Calculated properties

* LaGaSi<sub>2</sub> (P-3m1): DFT (r2SCAN) average net Bader charge per La atom 1.42 e, average net Bader charge per Ga atom 0.20 e, average net Bader charge per Si atom -0.81 e
* TlCrTeO<sub>6</sub> (P-31c): DFT (r2SCAN) average net Bader charge per Tl atom 1.76 e, average net Bader charge per Cr atom 1.89 e, average net Bader charge per Te atom 3.41 e, average net Bader charge per O atom -1.18 e
* Rh5CuAl6 (Immm): DFT (r2SCAN) average net Bader charge per Rh atom -2.25 e, average net Bader charge per Cu atom -0.88 e, average net Bader charge per Al atom 2.02 e
* Ca<sub>3</sub>CrN<sub>3</sub> (P6<sub>3</sub>/m): DFT (r2SCAN) average net Bader charge per Ca atom 1.41 e, average net Bader charge per Cr atom 1.05 e, average net Bader charge per N atom -1.67 e
* Ca<sub>2</sub>AgGa<sub>4</sub>Al<sub>3</sub> (P-4m2): DFT (r2SCAN) average net Bader charge per Ca atom 1.39 e, average net Bader charge per Ag atom -0.64 e, average net Bader charge per Ga atom -1.31 e, average net Bader charge per Al atom 1.03 e
* Nb3MnRu4 (Pmmm): DFT (r2SCAN) average net Bader charge per Nb atom 1.21 e, average net Bader charge per Mn atom 0.65 e, average net Bader charge per Ru atom -1.07 e
* Zn<sub>4</sub>Ga<sub>4</sub>Sn (C2/m): DFT (r2SCAN) average net Bader charge per Zn atom 0.05 e, average net Bader charge per Ga atom -0.07 e, average net Bader charge per Sn atom 0.10 e
* Fr3AlH6 (Fm-3m): DFT (r2SCAN) average net Bader charge per Fr atom 0.80 e, average net Bader charge per Al atom 2.33 e, average net Bader charge per H atom -0.79 e
* Rb<sub>2</sub>Zn<sub>2</sub>OS<sub>2</sub> (C2/m): DFT (r2SCAN) average net Bader charge per Rb atom 0.81 e, average net Bader charge per Zn atom 1.02 e, average net Bader charge per O atom -1.35 e, average net Bader charge per S atom -1.16 e
* Rb<sub>2</sub>RuBr<sub>4</sub>F<sub>2</sub> (C2/m): r2SCAN+rVV10 average net Bader charge per Rb atom 0.86 e, average net Bader charge per Ru atom 1.52 e, average net Bader charge per Br atom -0.49 e, average net Bader charge per F atom -0.64 e
* CaLa2YFe (P4/mmm): DFT (r2SCAN) average net Bader charge per Ca atom 0.95 e, average net Bader charge per La atom 0.44 e, average net Bader charge per Y atom 0.40 e, average net Bader charge per Fe atom -2.12 e
* CaMgHgCl<sub>6</sub> (P-31c): r2SCAN+rVV10 average net Bader charge per Ca atom 1.62 e, average net Bader charge per Mg atom 1.74 e, average net Bader charge per Hg atom 0.98 e, average net Bader charge per Cl atom -0.72 e
* Ce3CuSiS7 (P63): DFT (r2SCAN) average net Bader charge per Ce atom 1.91 e, average net Bader charge per Cu atom 0.40 e, average net Bader charge per Si atom 2.71 e, average net Bader charge per S atom -1.26 e
* NaBa<sub>3</sub>TaO<sub>6</sub> (R-3c): DFT (r2SCAN) average net Bader charge per Na atom 0.86 e, average net Bader charge per Ba atom 1.55 e, average net Bader charge per Ta atom 2.93 e, average net Bader charge per O atom -1.41 e
* C14H14F3NO2 (P-1): r2SCAN+rVV10 average net Bader charge per C atom 0.32 e, average net Bader charge per H atom 0.09 e, average net Bader charge per O atom -1.23 e, average net Bader charge per N atom -1.25 e, average net Bader charge per F atom -0.68 e
* CaPtAs<sub>2</sub> (P2/m): DFT (r2SCAN) average net Bader charge per Ca atom 1.45 e, average net Bader charge per Pt atom -0.67 e, average net Bader charge per As atom -0.39 e